Simulation summary

| formula | symmetry | case | functional | remark | result |
|---|---|---|---|---|---|
| BaAl2(P2O7)2 | P-1 | barium vacancy defect | r²SCAN with HSE06 band edges | - | free-to-bound emission linewidth at room temperature (electron capture in charge state -1) 0.87 eV |
| ilmenite-type ZnGeO3 | R-3 | germanium antisite on the zinc site | r²SCAN with HSE06 band edges | - | number of unpaired spins in charge state +2 0.00; number of unpaired spins in charge state +1 1; number of unpaired spins in charge state 0 0.00 |
| ordered inverse spinel Zn2TiO4 | - | oxygen vacancy defect, Wyckoff position 8d at (0.02, 0.26, 0.25) | DFT-HSE06 | further charges may be stable | (2+/0) transition level above the valence band 2.91 eV; (2+/0) transition level below the conduction band 1.25 eV |
| CuAu-I ordered InGaAs2 | P-4m2 | Si on In's site next to a vacancy of As, an ordered alloy | DFT-r2SCAN | - | complex binding energy (Si_In• + Vac_As• ⇌ (Si_In–Vac_As)••, energy released on pairing) -0.70 eV |
| GaAs | - | defect pair of a substitutional oxygen impurity at the arsenic site and a substitutional indium impurity at the gallium site | DFT-HSE06 | shallow levels aren't counted | maximum stable charge 1 e; most negative thermodynamically stable charge state -1 e |
| La4Ga6O15 | Ima2 | (100) surface, ending in half a plane of O over La2Ga2O5, from the bulk band edges | DFT-HSE06 | - | ionization potential (IP) 7.26 eV |
| 1T-SnS2 | - | substitutional phosphorus impurity at the sulfur site | r²SCAN+rVV10 with HSE06 band edges | further charges may be stable | (3+/+) transition level above the valence band 1.01 eV; (3+/+) transition level below the conduction band 1.31 eV; (+/0) donor level above the valence band 1.04 eV; donor ionization energy (+/0) 1.28 eV; acceptor ionization energy (0/-) 1.15 eV; (0/-) acceptor level below the conduction band 1.17 eV |
| La3BO3N2 | Pnma | nitrogen vacancy defect, 4c site at fractional coordinates (0.24, 0.25, 0.3), growth optimized for forming this defect | r²SCAN with HSE06 band edges | further charges may be stable | ΔEf(q = +3) with the Fermi energy at the VBM -3.46 eV; ΔEf(q = +2) with the Fermi energy at the VBM -2.15 eV; ΔEf(q = +1) with the Fermi energy at the VBM -0.72 eV |